DFT results

According to r²SCAN and HSE06, BiO7Sr4 (space group P21) has an elastic constant (C11) of 165 GPa, an elastic constant (C12) of 49.9 GPa, an elastic constant (C13) of 80.0 GPa, an elastic constant (C22) of 118 GPa, an elastic constant (C23) of 57.0 GPa and an elastic constant (C33) of 144 GPa.